{"compound": "O6RuSn2Ta", "space_group": "Pmm2", "method": "DFT (PBEsol)", "N(E) within ~0.2 eV of EF [states/eV per atom]": 0.312, "spin polarisation near the Fermi level [%]": -19.58, "maximum atom-resolved spin moment [μB]": 0.475}
{"compound": "Mo6TaW", "space_group": "Pm", "method": "DFT (PBEsol)", "V/N [Å3/atom]": 15.7}